First-principles data

orthorhombic Cs1 F7 Sc2 in Cmmm
functional: r2SCAN
heat of formation: -4.1 eV/atom